According to r2SCAN+rVV10, an unsupported (201) nanosheet comprising 8 cationic layers of antipolar Pbca-HfO₂ (indexed on a 10.0 × 5.2 × 5.0 Å cell, bare) (remark: not checked against measurements) has a surface energy per unit area (mean of both faces) of 1.99 J/m^2, an excess energy over the monoclinic bulk crystal (space group P21/c) of 598.2 meV per cation, a parent-crystal ΔE vs. bulk monoclinic (P21/c) of 24.0 meV per cation and a magnitude of the vacuum-level step across the film of 0.00 eV.

According to HSE06 on r2SCAN+rVV10 geometries, an unsupported (001) nanosheet comprising 4 cationic layers of m-ZrO₂ (P21/c) (bare) (remark: not checked against measurements) has a surface energy per unit area (mean of both faces) of 1.45 J/m^2, an excess energy over the monoclinic bulk crystal (space group P21/c) of 607.5 meV per cation and a magnitude of the vacuum-level step across the film of 0.00 eV.

According to HSE06 on r2SCAN+rVV10 geometries, an unsupported (100) nanosheet comprising 6 cationic layers of orthorhombic Pca21-Hf₀.₅Zr₀.₅O₂ (polar axis c, Hf and Zr in alternate planes, at +3% biaxial strain, bare) (remark: not checked against measurements; it may have no barrier to the lower form; only metastable) has a surface energy per unit area (mean of both faces, relative to the equally strained crystal) of 1.62 J/m^2, an energy relative to the unstrained bulk monoclinic (P21/c) phase of 609.3 meV per cation and a vacuum-level shift on going from the negatively to the positively polarised face of 0.52 eV.